{"formula": "Zr₂TaC₃", "sg": "Pnma", "xc": "r²SCAN", "formation energy from the elements [eV per atom]": -0.92}
{"formula": "ErSb₂O₄Cl", "sg": "P4/mmm", "xc": "r²SCAN", "electron band mass [m0]": 0.29}
{"formula": "BiCo₂O₆", "sg": "P3̄1m", "xc": "r2SCAN+U", "magnetic moment [μB/atom]": 0.11}
{"formula": "FeAuSn₂", "sg": "P3̄m1", "xc": "r²SCAN", "Fe 3d PDOS per atom integrated over occupied states": 6.7, "Fe 3d-band center vs. E_F (occupied states) [eV]": -2.74, "Au 5d PDOS per atom integrated over occupied states": 9.6, "Au 5d-band center vs. E_F (occupied states) [eV]": -5.37, "Sn 5s PDOS per atom integrated over occupied states": 1.6, "Sn 5s-band center vs. E_F (occupied states) [eV]": -7.47}
{"formula": "Sr₂Ag₃Ge", "sg": "Pmm2", "xc": "r²SCAN", "average interband contribution to Im(ε) in the 800–2500 nm range": 21}
{"formula": "Y₄PtAsSe₂", "sg": "P2/m", "xc": "r²SCAN", "interband imaginary permittivity ε″ at 3 eV": 8.2, "interband imaginary permittivity ε″ at 5 eV": 8.7}
{"formula": "Sr₂ScRh₄As₃", "sg": "P4̄m2", "xc": "r²SCAN", "Sc 3d PDOS per atom integrated over occupied states": 1.8, "Sc 3d-band center vs. E_F (occupied states) [eV]": -2.52, "Rh 4d PDOS per atom integrated over occupied states": 8.5, "Rh 4d-band center vs. E_F (occupied states) [eV]": -2.68, "As 4s PDOS per atom integrated over occupied states": 1.6, "As 4s-band center vs. E_F (occupied states) [eV]": -11.86}
{"formula": "MgTi₂Pd₃", "sg": "P4/mmm", "xc": "r²SCAN", "average titanium spin moment with its induced spin polarisation included [μB]": 0.80}
{"formula": "Mg2Hf2Rh3", "sg": "R-3m", "xc": "r²SCAN", "Fermi-level density of states [per eV per atom]": 0.52}
{"formula": "Nb₃PN", "sg": "Cmcm", "xc": "r²SCAN", "Fermi-level density of states [per eV per atom]": 0.42}
{"formula": "Zr2MoNi", "sg": "P4/mmm", "xc": "r²SCAN", "remark": "metallic, and in good metals electrons carry most of the heat", "bulk/shear modulus ratio": 3.37, "longitudinal wave velocity [km s⁻¹]": 5.05, "shear sound velocity [km s⁻¹]": 2.33, "v_m [km s⁻¹]": 2.62, "Debye temperature [K]": 301, "minimum lattice thermal conductivity [W/m-K]": 0.80}
{"formula": "Sc₂Cr₄Ge₃C₃", "sg": "C2/c", "xc": "r²SCAN", "average Bader volume of Sc [Å³]": 10.0, "average Bader volume of Cr [Å³]": 9.7, "average Bader volume of Ge [Å³]": 20.1, "average Bader volume of C [Å³]": 11.7}
{"formula": "NaEuPd₂Sn₄", "sg": "Amm2", "xc": "r²SCAN", "magnetic moment [μB/atom]": 0.88}
{"formula": "Sr8AgGa2", "sg": "C2/m", "xc": "r²SCAN", "average Bader volume of Sr [Å³]": 28.7, "average Bader volume of Ag [Å³]": 69.7, "average Bader volume of Ga [Å³]": 63.9}
{"formula": "BaPt₂Au₄", "sg": "I4/mmm", "xc": "r²SCAN", "worst-axis ρ_0λ [×10⁻¹⁶ Ω m²]": 34.8}
{"formula": "Ca2NiRh", "sg": "R3m", "xc": "r2SCAN+rVV10", "Fermi-level density of states [per eV per atom]": 0.95}
{"formula": "BaIrZn3", "sg": "Pm-3m", "xc": "r²SCAN", "formation energy from the elements [eV per atom]": -0.40}
{"formula": "Ti₃VTe₈", "sg": "R3̄m", "xc": "r2SCAN+rVV10", "spontaneous magnetization [T]": 0.059, "spin polarisation P(E_F) [%]": 51}
{"formula": "Rb₃HTe", "sg": "Pm3̄m", "xc": "HSE", "calculated minimum direct band gap [eV]": 3.56, "calculated E_gap with SO coupling [eV]": 3.32, "calculated smallest direct gap including spin–orbit coupling (SOC) [eV]": 3.32}
{"formula": "Pb₃CuO₄", "sg": "Cmcm", "xc": "r2SCAN+rVV10", "electron band mass [m0]": 1.50}
{"formula": "Sc2CuAu2ZnAl2", "sg": "P-4m2", "xc": "r²SCAN", "bulk modulus B_0 [GPa]": 120}
{"formula": "NiPt3Sn", "sg": "Pnma", "xc": "r²SCAN", "worst-axis ρ_0λ [×10⁻¹⁶ Ω m²]": 26.0, "charge-current spin polarization P_j [%]": 55}
{"formula": "Ta₂NiPd₆", "sg": "P4₂/mnm", "xc": "r²SCAN", "⟨q_Bader⟩(Ta) [e]": 1.57, "⟨q_Bader⟩(Ni) [e]": -0.13, "⟨q_Bader⟩(Pd) [e]": -0.50}
{"formula": "Ag4ZnGa3", "sg": "Immm", "xc": "r²SCAN", "interband imaginary permittivity ε″ at 3 eV": 7.4, "interband imaginary permittivity ε″ at 5 eV": 3.0}